DFT results

formula & symmetry & system & method & remark & result \\
\hline
monoclinic HfO2 & P21/c & defect pair of silicon substituting for hafnium and a hafnium vacancy, charge -3, C1 symmetry, local vibrational mode: the highest of 3, mainly a stretch of O-Si & r2SCAN & - & share of the mode's kinetic energy (on an O 1.58 Å from the defect's Si) 0.53; share of the mode's kinetic energy (on the defect's Si) 0.36; share of the mode's kinetic energy (on an O 1.59 Å from the defect's Si) 0.09 \\
alpha-GaN & - & defect pair of boron substituting for gallium and the beryllium interstitial, charge 0, C1 but nearly Cs symmetry, local vibrational mode: the 4th highest of 13 & r2SCAN & - & share of the mode's kinetic energy (on an N 1.52 Å from the defect's B, the higher in share of 2 such) 0.34; share of the mode's kinetic energy (on an N 1.52 Å from the defect's B, the lower in share of 2 such) 0.33; share of the mode's kinetic energy (on an N 1.43 Å from the defect's B) 0.19; share of the mode's kinetic energy (on the defect's B) 0.07; share of the mode's kinetic energy (on the defect's Be) 0.04 \\
zincblende GaAs & F-43m & defect pair of antisite gallium on the arsenic sublattice and the lithium interstitial, charge -1, C3v symmetry, local vibrational mode: the 3rd highest of 3, mostly of atoms other than the defect's Li & r2SCAN & may lie within the host's longitudinal optical band & share of the mode's kinetic energy (on a nearby Ga) 0.40; share of the mode's kinetic energy (on a Ga 2.43 Å from the defect's Li) 0.36; share of the mode's kinetic energy (on the defect's Li) 0.05; share of the mode's kinetic energy (on an As 2.55 Å from the defect's Li, the highest in share of 3 such) 0.03; share of the mode's kinetic energy (on an As 2.55 Å from the defect's Li, the 2nd highest in share of 3 such) 0.03; share of the mode's kinetic energy (on an As 2.55 Å from the defect's Li, the 3rd highest in share of 3 such) 0.02 \\
4H-SiC & P63mc & Be on Si's site, 4H polytype, charge -2, C3v symmetry, local vibrational mode: the 3rd highest of 3, mostly of atoms other than the defect's Be, 2-fold degenerate, in a phonon gap & r2SCAN & - & share of the mode's kinetic energy (on a C 1.90 Å from the defect's Be, the highest in share of 3 such) 0.23; share of the mode's kinetic energy (on a C 1.90 Å from the defect's Be, the 2nd highest in share of 3 such) 0.19; share of the mode's kinetic energy (on a C 1.90 Å from the defect's Be, the 3rd highest in share of 3 such) 0.16; share of the mode's kinetic energy (on the defect's Be) 0.07 \\